the aqueous cleavage of the Si-O bond of SiF3-OSi(OH)3 (a cluster model of SiO2) by OH⁻, 1 further explicit water, etchant at 1 mol/L, an alternative to the lowest path found, associative path by ωB97M-V/SMD//B3LYP-D4 (remark: this method missed its lab check; with so few waters the barrier may be far off) → Δ‡G at 25 °C (greatest increase from the reactants or any preceding local minimum) 90.8 kJ mol⁻¹
the reaction NH* + O* → OH* + N* on Si/Ti-terminated C54-TiSi2(131) (axes a < b < c) by r2SCAN+rVV10//rev-vdW-DF2 (remark: the same calculation in rev-vdW-DF2 missed its lab check) → activation barrier with respect to the separately adsorbed reactants 2.12 eV
SiH4 adsorbed on Rh(111) precovered with 2.5 Me-amd per nm², 1.57 nm² cell, Me-amd: N,N'-dimethylacetamidinate by rev-vdW-DF2 (remark: it may split as it lands) → r(Si–H) within the adsorbate 1.49 Å
reaction Co(iPr-dad)2* → Co(iPr-dad)* + iPr-dad* on Co/Si-terminated CoSi(100) precovered with 0.6 iPr-dad per nm², 1.56 nm² cell, iPr-dad: 1,4-diisopropyl-1,4-diazabutadiene by harmonic transition-state theory on RPBE//rev-vdW-DF2 (remark: close to its periodic image, so may depend on the cell's size; a lower path may have been missed; any barrier to entering the layer is left out; only an estimate, as no saddle converged; may be too fast, as any rise to the separated fragments isn't counted) → log10(reaction probability per collision from the gas) at 300 °C, site blocking by the layer ignored -45.4
wurtzite-type GaN with zinc substituted on 25% and tungsten on 8.33% of the cation sites, cell relaxed to zero stress, single Ga$_{32}$Zn$_{12}$W$_4$N$_{48}$ SQS, lowest-energy polarization inversion path found with no imposed uniformity, 48 f.u. by HSE06 on r2SCAN+rVV10 geometries (remark: not checked against measurements) → polarization switching barrier 95.6 meV per formula unit
aqueous-phase attack of the H$_2$F$_3$⁻ ion that cleaves the Si–N bond of Si(NHSiH$_3$)F$_2$-NHSiH$_3$ (a cluster representing silicon nitride), 3 additional explicit water molecules, 1 M etchant, associative mechanism by ωB97M-V/SMD//B3LYP-D4 (remark: this method missed its lab check; the change with temperature is unreliable; rough, as its top isn't a saddle; ωB97M-V's Si-N barriers are far below those from measured etch rates) → Δ‡G at 80 °C (greatest increase from the reactants or any preceding local minimum) 53.5 kJ mol⁻¹, log₁₀(k$_{TST}$/s⁻¹) per bond (80 °C, [etchant] = 1 M) 5.0
a-InGaZnO (In:Ga:Zn = 3:2:1), O atom (bonded to 2 In and 1 Ga; 2.74 Å from the defect) at an O vacancy holding one H (charge -1; as H on metal; the missing O was bonded to 1 In, 1 Ga and 2 Zn; nearest metals Ga at 1.8 Å, Zn at 1.8 Å, In at 2.4 Å, Zn at 2.4 Å and Ga at 2.6 Å) by HSE06 on r2SCAN geometries (remark: such values missed their lab check; a learned potential made the glass; it may ionize in a larger cell; metals trap two of the electrons, and in HSE06 such forms are almost never as stable as charge +1) → C_Q (e²qQ/h) of ¹⁷O 4.57 MHz
AlN, Li$_\text{Al}$–Mg$_\text{Al}$ complex, charge -1, spin 1, about Cs symmetry, nucleus: N with 3 Al at 1.82 to 1.85 Å and 1 Li at 1.92 Å, 3.23 Å from the atom with the most spin, mean of 2 alike by HSE06 → p contribution to the site's PAW-sphere spin magnetisation 0.046 electrons
single Ge adatom on diamond(111) with one H on each top C atom by rev-vdW-DF2 (remark: not checked against measurements) → adatom adsorption energy, E$_{ads}$ = E(slab+atom) − E(slab) − E(atom) -0.476 eV
amorphous In-Ga oxide (In:Ga = 1:2), 24 In atoms, defect-free, quenched sample 7 by LAK on r2SCAN geometries (remark: such values missed their lab check, which had only other elements; a learned potential made the glass) → average absolute nuclear quadrupole coupling constant C_Q of ¹¹⁵In across all sites 238 MHz, ¹¹⁵In QCC C_Q (mean magnitude over the 9 atoms with an oxygen coordination number of 5) 238 MHz, ¹¹⁵In QCC C_Q (mean magnitude over the 13 atoms with an oxygen coordination number of 6) 232 MHz
gaseous PtO(OH), name: hydroxooxoplatinum by binary-encounter-Bethe (BEB) theory on G0W0 levels//ωB97X-D3(BJ) (remark: not checked against measurements) → total electron-impact ionization cross section Q$_{ion}$(100 eV) 9.37 Å², total electron-impact ionization cross section Q$_{ion}$(200 eV) 7.92 Å², total electron-impact ionization cross section Q$_{ion}$(500 eV) 4.92 Å², total electron-impact ionization cross section Q$_{ion}$(1000 eV) 3.05 Å²
HF/Ge(100) at a coverage of 1.6 HF per nm² (starting from the clean p(2×2) buckled-dimer surface), recoil ejection of F from the surface, F recoil perpendicular to and away from the surface, outermost site, 1 F–Ge surface bond, cell area 1.28 nm², 0 K by r2SCAN molecular dynamics (remark: not checked against measurements) → estimated final outward KE of ejected F following a recoil of 5.227 eV 0.13 eV, estimated final outward KE of ejected F following a recoil of 7.097 eV 2.10 eV
hydroxylated wurtzite ZnO(0001) with a bridging OH density of 5.6 × 10¹⁴ cm⁻², Zn atom (bonded to 2 C, and to O and 2 Zn of the surface) of intact adsorbed ZnEt2, adsorption density 0.92 nm⁻² by HSE06 ΔSCF on r2SCAN+rVV10 geometries (remark: not checked against measurements; the slab has an unscreened polarization field; at best metastable, as a reacted form is lower; a bond of the surface opens) → chemical shift of the Zn 2p3/2 binding energy relative to Zn bonded to 2 C in gaseous ZnEt2 -3.18 eV
amorphous indium-zinc oxide (2:1 In:Zn), Zn atom (neighbours O at 1.99, 2.00 and 2.02 Å; H at 1.67 Å; nearest metal Zn at 3.02 Å; 1.67 Å from the defect) at interstitial H (charge -1; as H on metal; nearest metals Zn at 1.7 Å, In at 2.0 Å, Zn at 2.5 Å, In at 3.1 Å and In at 3.3 Å) by LAK on r2SCAN geometries (remark: such values missed their lab check; a learned potential made the glass; usually not the lowest form at this charge; includes a lasting rearrangement of the glass) → QCC C_Q for Zn-67 -15.9 MHz, EFG asymmetry parameter η 0.82
Al$_3$Ni$_2$ [P$\bar{3}$m1], Au diffusing by the vacancy mechanism, on the Ni sublattice, in a pair with one Ni vacancy by RPBE on r2SCAN geometries (remark: the same calculation in r2SCAN missed its lab check; the whole cell distorts, so it may depend on the cell's size; an upper bound) → diffusion activation energy at constant vacancy concentration 2.41 eV
a-SiO$_2$ slab carrying 1.4 free OH per nm² of surface, etch step (*O)Si(OH)3 + H2O(g) → *OH + Si(OH)4(g) (H2O breaking the last Si-O back bond; once the site has reacted with 2 H2O), Si site, reactant r(Si-O) = 1.61, 1.63, 1.63, 1.63 Å, rupture of the 1.63 Å bond, A$_{cell}$ = 1.45 nm² by transition-state theory on HSE06-D3(BJ)//r2SCAN+rVV10 with a CCSD(T) cluster correction (remark: r2SCAN+rVV10 missed its lab check on barriers; one patch of a glass that a learned potential made; one site of one small amorphous model; the reference surface relaxed to a lower form; the surface is metastable, as it has a lower form) → log10 reaction rate (s⁻¹ per free site, from gas, 1 Torr, 25 °C) -16.7, log10 reaction rate (s⁻¹ per free site, from gas, 1 Torr, 250 °C) -8.9, log10 reaction rate (s⁻¹ per free site, from gas, 1 Torr, 600 °C) -4.7, log10 of the rate constant in s⁻¹ for reaction from the adsorbed state at 25 °C -16.1, log10 of the rate constant in s⁻¹ for reaction from the adsorbed state at 250 °C -4.2, log10 of the rate constant in s⁻¹ for reaction from the adsorbed state at 600 °C 2.1
LiAl$_3$ [Pm$\bar{3}$m], Cl at a vacancy of Al near Al on Li's site by r²SCAN → distance from the Cl defect atom to the nearest Al site of the perfect lattice 0.75 Å
Al$_2$O$_3$(1$\bar{1}$02) (α phase, hydroxylated, terminal OH: 4.1 nm⁻², bridging OH: 4.1 nm⁻²), Al atom (in C2H6Al; bonded to 2 C, and to 2 O of the surface) of reacted AlMe3 (split into C2H6Al (on Al and O) and CH3 (on Al)), adsorption density 0.82 nm⁻² by HSE06 ΔSCF on r2SCAN+rVV10 geometries (remark: its lab check passed, but had no case like this; its calibration, in a metal, may not carry over; other products may be lower) → Al 2p3/2 BE (vs. E$_{vac}$ of the adsorbate-free surface, one-point calibration to experiment) 79.04 eV
AsH$_3$ on GaN(0001) where each top Ga atom carries either NH$_2$ (three in four) or NH$_3$ (one in four), non-dissociative adsorption, θ = 0.95 nm⁻² by r2SCAN+rVV10 (remark: not checked against measurements; the slab has an unscreened polarization field) → adsorbate binding energy E$_b$ (more negative = stronger binding) -0.22 eV
polar orthorhombic (Pca21) Hf$_{0.5}$Zr$_{0.5}$O$_2$ with Sn on 6.25% of the cation sites, (111) film, -2% biaxial strain, Hf$_{15}$Zr$_{15}$Sn$_2$O$_{64}$ SQS cell, homogeneous polarization switching via the tetragonal phase by r²SCAN (remark: not checked against measurements) → polarization switching barrier 42.9 meV per formula unit, reaction energy of polarization switching, E$_{final}$ − E$_{initial}$, without dopant rearrangement -1.8 meV per formula unit, P$_{sp}$ (half the switching charge along c) 54.6 μC cm⁻²
InP (F-43m) with F on 3.12% of the P sites (6.1×10²⁰ cm⁻³), periodic array of neutral dopants, at the undoped r2SCAN+rVV10 lattice, site symmetry mm2, no spin-orbit coupling by HSE06 on r2SCAN geometries (remark: not checked against measurements; another form is close in energy, and other methods may prefer it) → ΔE on doping of the lowest split VBM level -0.102 eV, VBM spectral weight (lowest split component) 58 %, shift caused by doping in the second lowest of the levels split from the top of the valence band 0.013 eV, spectral weight in the next-to-lowest level arising from valence band edge splitting 30 %
HfO$_2$/SiO$_2$ on strained Si$_{0.75}$Ge$_{0.25}$(001) with the in-plane lattice constant of Si, O atom (bonded to 3 Si at 1.78 to 1.90 Å; 2.3 Å from the defect's centre; 1.8 Å into the amorphous SiO2 from the Si0.75Ge0.25/SiO2 interface at the channel's upper face) at a Si dangling bond (backed by one Ge, one O and one Si) with added O (charge +1; 0.2 Å into the Si0.75Ge0.25 from the Si0.75Ge0.25/SiO2 interface at the channel's upper face) in a stack by r2SCAN ΔSCF on HSE06 geometries (remark: atoms' shifts narrowly missed their lab check; one small model of the interface; the alloy is an ordered stand-in; the defect has rebonded away from its first site) → change in the same atom's O 1s binding energy on introducing the defect 1.76 eV
dissociation of adsorbed HCOOH into adsorbed COOH and H on N(CH$_3$)$_2$-precovered Mo(321) (3.6 N(CH$_3$)$_2$ per nm²), supercell area of 1.11 nm² by harmonic transition-state theory on optB88-vdW//rev-vdW-DF2 (remark: the same calculation in rev-vdW-DF2 missed its lab check on clean surfaces' barriers) → log10 of the rate constant of the forward reaction in s⁻¹ at 200 °C 11.5, log10 of the rate constant of the forward reaction in s⁻¹ at 300 °C 11.8, log10 of the rate constant of the forward reaction in s⁻¹ at 400 °C 12.1, base-10 logarithm of the per-site reverse rate constant in s⁻¹ at 300 °C and unit coverages 3.7
NbN [P$\bar{6}$m2], Pt diffusing by the vacancy mechanism, substitutional on the N site, paired with a N vacancy, chemical potentials limited by the elemental phases or spontaneous vacancy formation, competing compounds neglected by RPBE on r2SCAN geometries (remark: the same calculation in r2SCAN missed its lab check; diffusion in real samples may be far faster) → Q with thermal equilibrium vacancies (Nb-rich limit) 4.36 eV, Q with thermal equilibrium vacancies (N-rich limit) 6.27 eV